Simulation summary

Calculations on the band of the wag of SiH2 bonded to C and Ge (mixed with the rock of CH3 bonded to Si; one mode per cell) at the reacting site after the step SiH3CH3(g) → SiH2CH3* + H* (at neighbouring atoms of two dimers in one row (bare Si and bare Ge)) on silicon (001) (clean, 2x1 reconstruction) (2.4 nm² supercell) with PBEsol (remark: not checked against measurements; the product may have lower forms) yield a surface-normal component of the infrared intensity per cell of 8.2 km/mol.